{"compound": "cleavage of the Si–H bond in SiH(SiH3)2-H (Si cluster model) by aqueous HF2⁻", "system": "1 additional explicit water molecule(s), etchant 1 mol/L, associative pathway", "method": "ωB97M-V/SMD//B3LYP-D4", "remark": "this method missed its lab check; no saddle was found, so a constrained structure stands in for it; with so few waters the separated reactants lie too high, so the etchant seems too reactive", "electronic energy of the second transition state relative to the separated reactants (Si-H breaks and H transfer) [kJ/mol]": 41.7}